First-principles data

Ta diffusion along the Σ9 (114)[11̄0] STGB in bcc Mo by RPBE (remark: the same calculation in r2SCAN missed its lab check; may depend on the cell's width) -> migration energy of the Ta interstitial or interstitialcy along [11̄0] 1.89 eV